Calculated properties

At the r²SCAN+rVV10 level, the etch step (*Si)3Si• + CF3I(g) → (*Si)3SiI + CF3(g) (the dangling bond taking I from CF3I) on Si(111), with one H on each top Si atom (1.15 nm² cell) (remark: not checked against measurements) shows an adsorption energy before reaction (negative if bound) of -0.31 eV, a reaction energy (from the separated reactants to the separated products) of -0.73 eV, a reaction energy (from the separated reactants to the adsorbed products, before desorption) of -0.88 eV and a desorption energy of the gaseous product of 0.14 eV.